Computed values

1. Fe3Mn5Nb8 in #221: DFT-r2SCAN mean density of states in a window of roughly ±0.4 eV centred on E_F 0.598 states/eV per atom, spin polarization near E_F 28.64 %, largest atomic spin magnetic moment 1.797 μB, alloy formation enthalpy from the Pm-3m parent compounds NbMn and NbFe 16.76 meV atom⁻¹
2. Ga3InAs2Sb2 in #8: PET-OMat-S (machine-learned potential) bulk modulus B 48 GPa
3. Zr3O in #167: MACE-MPA-0 (machine-learned potential) formation enthalpy -1.45 eV/atom
4. Ga3InP3Sb in #156: DFT-HSE06 calculated bandgap energy 0.28 eV
5. TiSiC2 in P-4m2, neutral Li interstitial, 32-atom cell: DFT-HSE06 calculated max. energy gap near E_F 1.677 eV, calculated energy gap between occupied and unoccupied states 0.000 eV
6. Mo6VTi in #123, Nb_V, 1 in 4: DFT-r2SCAN mean density of states in a window of roughly ±0.4 eV centred on E_F 0.625 states/eV per atom
7. PdRh3 in #139, (100) facet, 3.8 Å film: DFT-r2SCAN surface formation energy 2.31 J/m²
8. RhAs3 in Im-3, Ru substituting for Rh, 1 in 8: DFT-HSE06 (remark: doubtful: it includes the strain energy of another functional's geometry) substitution energy E_sub 0.80 eV
9. Sn2SSe3 in R-3m, sheet, 1 layer: r2SCAN+rVV10 calculated bandgap energy 1.13 eV
10. Ni2Pt2W in #12, (001) facet, 8.6 Å film: DFT-r2SCAN electron work function 4.91 eV
11. MoNbCr2N4 in #156, (11-20) facet, 4.2 Å film: DFT-r2SCAN mean density of states in a window of roughly ±0.2 eV centred on E_F 0.702 states/eV per atom
12. ZnRh4Zr2Sc in #166, (11-20) facet, 11.2 Å film: BEEF-vdW (remark: doubtful: it includes the strain energy of another functional's geometry) surface formation energy 1.59 J/m²
13. HfPtGe in Pnma, (001) surface, 15.3 Å film: DFT-r2SCAN electron work function 4.27 eV
14. Zr3Hf5C8 in #156, V_Zr^× (site 2 of 3), 48-atom cell: rev-vdW-DF2 mean density of states in a window of roughly ±0.4 eV centred on E_F 0.265 states/eV per atom
15. CuGdO3 in #62, (100) facet, 12.5 Å film: DFT-HSE06 conduction band minimum below the vacuum level 5.21 eV
16. KZnP, (11-20) film, about 8 Å thick, with Na for the outermost K: DFT-PBEsol mean nearest-neighbour distance 2.523 Å, out-of-plane distance between the outermost atoms 6.395 Å, shortest interatomic distance between a substituted site and the remainder of the film 3.113 Å
17. ZrHfCN in #99: SCAN+rVV10 mean density of states in a window of roughly ±0.4 eV centred on E_F 0.227 states/eV per atom
18. BiSF in #156, freestanding sheet, 3 layers: r2SCAN+D3(BJ) mean nearest-neighbour distance 2.554 Å
19. Cr2V3 in #139, (001) facet, 7.3 Å film: optB86b-vdW (remark: doubtful: it includes the strain energy of another functional's geometry) surface formation energy 2.94 J/m²
20. HfMgAs2 in #160: r2SCAN+SOC mean density of states in a window of roughly ±0.2 eV centred on E_F 0.194 states/eV per atom, ⟨v_F⟩ 5.875 10⁵ m/s
21. Nb2NaKS6 in #8: DFT-r2SCAN volume per atom 23.2 Å3/atom
22. Pt5W in #155, (10-10) facet, 6.9 Å film: DFT-PBEsol mean density of states in a window of roughly ±0.2 eV centred on E_F 0.964 states/eV per atom
23. In5CsS8 in #12, V_S^× (site 4 of 4), 28-atom cell, from the pure elements: DFT-r2SCAN E_form 2.45 eV
24. CdBa2B2O6, thin (100)-oriented layer, about 8 Å thick, with Sr for the outermost Ba: DFT-HSE06 calculated smallest direct gap 4.213 eV